We ran HISS on a Ge dangling bond (backed by two Si and one Ge) with added OH near the interface of SiO2 on relaxed Si0.5Ge0.5(001) (distance from interface 1 into the Si0.5Ge0.5: 0.9 Å) (remark: one site in one model; one charge is only metastable; a lower structure may be missing; the passivant also bonds to other atoms; its rebonding leaves an atom further out short of a bond; the same calculation in HSE06 missed its lab check) and found that its E(+2/+1) − E_V, with E_V of Si0.5Ge0.5 is -0.21 eV, its E(+2/0) − E_V, with E_V of Si0.5Ge0.5 is -0.29 eV and its E(+1/0) − E_V, with E_V of Si0.5Ge0.5 is -0.36 eV.